DFT results

crystal; theory; interfacial energy γ [J m⁻²]
ScB12 in contact with AlGaN2(10-10); r2SCAN meta-GGA; 1.79
NiSi in contact with In2AsP(001); r2SCAN meta-GGA; 1.26
La3Sn7 on InAlP2(001); r2SCAN meta-GGA; -0.19
PdCu in contact with H-terminated diamond(001); r2SCAN meta-GGA; 1.64
NbNi3 on In2AsP(110); r2SCAN meta-GGA; 0.60
RuAl on GaAs(110); r2SCAN meta-GGA; 1.26
HfC on InP(110); r2SCAN meta-GGA; 0.55
RuSb in contact with Ge(110); r2SCAN meta-GGA; 0.44
Tl in contact with AlGaN2(0001); r2SCAN meta-GGA; 1.61
La in contact with Si(001); r2SCAN meta-GGA; -1.81
Ca in contact with ZnO(10-10); r2SCAN meta-GGA; -4.63
Sb in contact with AlGaAs2(001); r2SCAN meta-GGA; 0.70
TiAl in contact with CdS(10-10); r2SCAN meta-GGA; -0.01
TaB2 in contact with Ga2AsSb(110); r2SCAN meta-GGA; 1.37
Nb on CdSe(000-1); r2SCAN meta-GGA; 0.06
La5Si3 on ZnO(0001); r2SCAN meta-GGA; -4.06
Mo2S3 in contact with β-Ga2O3(001); r2SCAN meta-GGA; 1.40
K in contact with 3C-SiC(110); r2SCAN meta-GGA; 2.09
ZrZn in contact with AlGaN2(10-10); r2SCAN meta-GGA; -0.45
TaIr3 in contact with AlN(000-1); r2SCAN meta-GGA; 2.69
PtSi in contact with Si(001), with interfacial Be; r2SCAN meta-GGA; 0.74
Au5Sn in contact with α-Ga2O3(0001); r2SCAN meta-GGA; 0.66
TiSi in contact with In2AsP(110); r2SCAN meta-GGA; 0.64
NiBi2 in contact with c-BN(001); r2SCAN meta-GGA; 5.12
Zr3Ga2 in contact with Cd2SeTe(001); r2SCAN meta-GGA; -0.38
Mo3Ga in contact with CdS(000-1); r2SCAN meta-GGA; 1.12
CaAu5 on SiGe(001); r2SCAN meta-GGA; 0.23
TiB2 in contact with β-Ga2O3(001); r2SCAN meta-GGA; 1.78
PdSi in contact with Si(111), with interfacial La; r2SCAN meta-GGA; 0.15
ErPt2 in contact with SiGe(001); r2SCAN meta-GGA; 0.13
Ti3Ga in contact with diamond(001); r2SCAN meta-GGA; 2.58
Hf2Pd in contact with InAlAs2(110); r2SCAN meta-GGA; 0.27